Simulation summary

Compound	System	Method	Remark	Result
single adatom of Ru on Ta(110) with one quarter of its top-layer sites taken by Sn	-	r2SCAN+rVV10	probably depends on the cell's size; the added element's arrangement is assumed	nearest-neighbor Ta distance at the saddle point of the minimum-barrier hop 2.28 angstrom; vertical distance above the clean surface's outermost atom at the saddle of the minimum-barrier hop 1.26 angstrom; Bader charge at the transition state of the lowest-barrier hop -0.80 e; adatom spin moment magnitude (Hirshfeld) at the lowest-barrier hopping saddle point 0.00 μB
amorphous In-Ga-Zn oxide (In:Ga:Zn = 1:3:2)	O atom (bonded to 2 Ga and 1 Zn; 2.93 Å from the defect) at an O vacancy holding one H (charge -1; as H on metal; the missing O was bonded to 1 In and 2 Ga; nearest metals Ga at 1.8 Å, Ga at 2.0 Å, Ga at 2.8 Å, In at 3.0 Å and Zn at 3.3 Å)	LAK on r2SCAN geometries	such values missed their lab check; a learned potential made the glass; metals trap two of the electrons, and in HSE06 such forms are almost never as stable as charge +1; includes a lasting rearrangement of the glass	nuclear quadrupole coupling constant C_Q of ¹⁷O 4.58 MHz
gaseous Sc(acac)3	10 Pa in 100 Pa of N2, acac: acetylacetonate	unimolecular rate theory on r2SCAN-D4//PBE0-D3(BJ)	the same calculation in ωB97M-V missed its lab check on main-group rates	log10 of the upper limit to the total single-step unimolecular decomposition rate in s⁻¹ at 100 °C -19.9; log10 of the upper limit to the total single-step unimolecular decomposition rate in s⁻¹ at 200 °C -11.4; log10 of the upper limit to the total single-step unimolecular decomposition rate in s⁻¹ at 300 °C -5.9; log10 of the upper limit to the total single-step unimolecular decomposition rate in s⁻¹ at 400 °C -2.1; lower bound on the temperature at which the total one-step unimolecular decomposition rate reaches 0.01 s⁻¹ 405 °C
H2O adsorbed on an α-cristobalite SiO2(101) slab carrying 4.9 F per nm²	coverage 0.61 per nm², intact	RPBE-D3//r2SCAN+rVV10	not checked against measurements	adsorption energy E_ads (negative = exothermic) -0.24 eV